DFT results

The reaction O-H* + ZnEt2 → O-ZnEt* + C2H6 (first ligand exchange) on hydroxylated monoclinic ZrO2(-111), with 2.3 terminal OH, 2.3 bridging OH and 2.3 H2O per nm² (1.33 nm² cell) was studied in r²SCAN+rVV10 (remark: not checked against measurements; other bonds change too), where its energy of the separated products relative to the separated reactants equals -1.42 eV, its E$_{rxn}$ with the gaseous product still adsorbed, relative to the separated reactants equals -1.73 eV and its energy needed to release the adsorbed product into the gas phase equals 0.31 eV.
The band of the antisymmetric C-H stretch of CH3 bonded to N (the higher in wavenumber of 2 such; 2 modes per cell) at the reacting site after the step N-Hf(NH2)(NMe2)2* + NH3 → N-Hf(NH2)2(NMe2)* + HNMe2 (earlier: Hf(NMe2)4 binds at N-H and loses NMe2 as HNMe2, then NH3 replaces the grafted group's NMe2 with NH2, releasing HNMe2) on (0001)-oriented β-Si$_{3}$N$_{4}$ with 6.0 NH$_{2}$ and 6.0 NH surface species per nm² (1.5 nm² supercell) was studied in r²SCAN+rVV10 (remark: the product may have lower forms), where its mean internuclear distance r of the bonds taking part in the stretch equals 1.094 angstrom and its bond-projected interatomic force constant in Cartesian coordinates equals 29.2 eV/Å².
the dissociation step *cyclo[CH$_{2}$CH$_{2}$CHCHCH] → *CpH + *H on the (110) surface of RuAl (Al/Ru-terminated) was studied in r²SCAN+rVV10//rev-vdW-DF2 (remark: not checked against measurements; the slab's lower magnetic state isn't used), where its reaction energy with each species adsorbed separately equals -0.52 eV.
Within rev-vdW-DF2, an adsorbed tantalum cluster of 4 atoms on single-layer MoTe$_{2}$ (most stable cluster geometry obtained, surface reaction not included) (remark: the same calculation in r2SCAN+rVV10 missed its lab check) is found to have an E$_{form}$ per atom (vs. bulk metal) of 3.22 eV, an average binding energy per atom of the supported cluster, free-atom reference (positive = bound) of 5.03 eV and a fragmentation energy into adsorbed clusters of 2 and 2 atoms of 5.38 eV.